DFT results

At the DFT (r2SCAN) level, cubic ordered Hf0.25Zr0.75C (space group Pm-3m) (+1% uniaxial deformation along [111]) shows a volume of 13.0 Å³/atom.
According to WC, rhombohedral C1 Hf1 Si1 V1 (space group R3m) (under 20 GPa pressure) (remark: doubtful: the smearing may have much effect on the result) has a net magnetic moment of 0.00 μB/atom.
At the GFN1-xTB (tight binding) level, Al5P2As3 (space group R3m) shows a bulk modulus of 68 GPa.
According to PBE+D3(BJ), trigonal B1 P2 Sb1 (space group P-3m1) (keeping the AlBP2 lattice) has a mean distance to the nearest neighbour of 2.070 Å and a mean distance from the Sb site to its first shell of neighbours of 2.188 Å.